- iridium in Fm-3m, #225, (111) cleavage through a layer of substitutional V on Ir sites, V coverage 3.91 atoms nm⁻² or 1 per 4 primitive 1×1 cells, no net cell charge, cleavage through a 2.22 Å interlayer gap: r2SCAN+rVV10 on r2SCAN geometries (remark: not checked against measurements) relaxed cleavage energy (sum over both faces) 6.21 J m-2